formula; space group; system; functional; remark; result
GeSi3C3Sn; P3m1; at 6 GPa; PBEsol; -; DOS near EF (about ±0.2 eV) 0.178 states/eV per atom
In4PBi3; Amm2; -; LDA; -; DOS near EF (about ±0.2 eV) 0.443 states/eV per atom
Pb3Ca; Pm-3m; -; vdW-DF-cx; doubtful; "DOS near EF (about ±0.2 eV) 0.361 states/eV per atom; average band velocity magnitude at EF 5.298 10⁵ m/s"
Ni4WTi; F-43m; -; PBE; -; "DOS near EF (about ±0.2 eV) 1.321 states/eV per atom; spin polarisation near the Fermi level 5.82 %; maximum atom-resolved spin moment 0.483 μB"
MoSiC2; R3m; -; PBE; -; "DOS near EF (about ±0.2 eV) 0.395 states/eV per atom; average band velocity magnitude at EF 3.009 10⁵ m/s"
ZnCuLa; Imm2; on the lattice of CeCuZn; PBE; -; DOS near EF (about ±0.2 eV) 0.610 states/eV per atom
Ni5PtFe2; P4/mmm; +0.5% uniaxial strain along [001]; PBE; -; "DOS near EF (about ±0.2 eV) 0.740 states/eV per atom; spin polarisation near the Fermi level -60.00 %; maximum atom-resolved spin moment 3.026 μB"
CuSe; P4/nmm; -; r2SCAN+D3(BJ); -; DOS near EF (about ±0.2 eV) 0.684 states/eV per atom
NbTaC; P3m1; +0.75% biaxial strain in the (0001) plane; LDA; -; "DOS near EF (about ±0.2 eV) 0.340 states/eV per atom; energy difference ΔE with respect to the unstrained lattice 2.952 meV per atom; average in-plane stress (tensile positive) 4.184 GPa"
CrCoS2Br2; -; 2D sheet, -0.8% biaxial strain in its plane; PBEsol; -; "DOS near EF (about ±0.2 eV) 0.216 states/eV per atom; spin polarisation near the Fermi level 29.83 %; maximum atom-resolved spin moment 2.736 μB; energy difference ΔE with respect to the unstrained lattice 1.295 meV per atom; avg. in-plane σ2D (tension > 0) -0.959 N/m"
AuLi3I4; I4/mmm; -; PBE; -; "DOS near EF (about ±0.2 eV) 0.091 states/eV per atom; VRH shear modulus G 11.59 GPa; Young's modulus E in the Hill approximation 30.10 GPa; elastic stiffness constant C11 44.90 GPa; elastic stiffness constant C12 15.06 GPa; elastic stiffness constant C13 18.12 GPa"
NiPtFe; P3m1; -1% biaxial strain in the (0001) plane; r2SCAN; -; "DOS near EF (about ±0.2 eV) 0.738 states/eV per atom; average band velocity magnitude at EF 4.590 10⁵ m/s; spin polarisation near the Fermi level -58.94 %; maximum atom-resolved spin moment 3.031 μB"
TmAs; Fm-3m; on the lattice of TmSb; r2SCAN; doubtful; DOS near EF (about ±0.2 eV) 2.665 states/eV per atom
Pt4GeSi; P-6m2; -; r2SCAN+rVV10; -; DOS near EF (about ±0.2 eV) 0.424 states/eV per atom
HfNbSi2; Cmmm; -; PBEsol; -; DOS near EF (about ±0.2 eV) 0.540 states/eV per atom
PAs; R3m; -; PBEsol; doubtful: it relaxed to a cell whose proportions differ from the given one's by over 8%; DOS near EF (about ±0.2 eV) 0.080 states/eV per atom
NiAg; R-3m; -; PBEsol; doubtful; "DOS near EF (about ±0.2 eV) 1.074 states/eV per atom; spin polarisation near the Fermi level -53.30 %"
TaSn2S5Se; P3m1; -; r2SCAN+rVV10; -; DOS near EF (about ±0.2 eV) 0.237 states/eV per atom
Ga3SbS4; I4/mmm; -4.5% biaxial strain in the (001) plane; RPBE; doubtful; DOS near EF (about ±0.2 eV) 0.348 states/eV per atom
Pb2ZrNbO6; P4mm; +2.4% biaxial strain in the (001) plane; r2SCAN; doubtful: the average over energy may be far from the value at the Fermi level itself, and can even change the other way; DOS near EF (about ±0.2 eV) 0.282 states/eV per atom
PbLi; P4/mmm; -; PBEsol; -; "DOS near EF (about ±0.2 eV) 0.345 states/eV per atom; average band velocity magnitude at EF 13.36 10⁵ m/s; VRH shear modulus G 14.73 GPa; Young's modulus E in the Hill approximation 38.93 GPa; elastic stiffness constant C44 17.32 GPa; Voigt-Reuss-Hill Poisson ratio ν_VRH 0.321"
VTaS5; I4mm; at 1 GPa; PBE; -; DOS near EF (about ±0.2 eV) 0.585 states/eV per atom
MoW2N3; Amm2; +1% biaxial strain in the (001) plane; PBEsol; -; "DOS near EF (about ±0.2 eV) 0.521 states/eV per atom; energy difference ΔE with respect to the unstrained lattice 4.899 meV per atom; average in-plane stress (tensile positive) 7.933 GPa"
L12 PtNi3; Pm-3m; -; PW91; -; "DOS near EF (about ±0.2 eV) 1.619 states/eV per atom; average band velocity magnitude at EF 2.538 10⁵ m/s; spin polarisation near the Fermi level -66.82 %; maximum atom-resolved spin moment 0.739 μB"